Calculations on a freestanding sheet of monoclinic In$_{2}$Sb$_{4}$Se$_{4}$Te$_{5}$ (space group Cm) (2L) with HSE06+D3(BJ) yield a theoretical band gap of 0.62 eV.
Calculations on rhombohedral Ta$_{3}$Nb$_{3}$Pt$_{2}$ (space group R32) with HSE06 yield a theoretical band gap of 0.00 eV.
With HISS, we obtain for tetragonal VPtGa (space group I4mm) a theoretical band gap of 0.00 eV.
Calculations on orthorhombic Zr$_{2}$Ti$_{2}$Al$_{3}$ (space group Cmmm) with PBEsol yield a theoretical band gap of 0.00 eV.
With HSE06, we obtain for hexagonal MnIr$_{3}$ (space group P$\bar{6}$m2) a theoretical band gap of 0.00 eV.
In the lab, MnSe (NaCl type, Fm-3m) shows a band gap of 2.5 eV. Calculations on MnSe (space group P63/mmc) with PBEsol (remark: not the ground state) yield a theoretical band gap of 0.00 eV.
With HSE06, we obtain for a (001)-oriented monoclinic SrCuInS$_{3}$ surface (space group P2$_{1}$/m) (8.1 Å slab) a theoretical band gap of 1.51 eV.
With HSE06+D3, we obtain for a freestanding sheet of triclinic TiS$_{2}$I$_{2}$ (space group P$\bar{1}$) (thickness 1 layer) a theoretical band gap of 1.76 eV.